Al2 Mo4 W1 in R3m / rMS-RPBEl (remark: doubtful: it includes the strain energy of another functional's geometry) / energy of mixing from Al2W5 and Al2Mo5 in the R-3m structure -18.94 meV/atom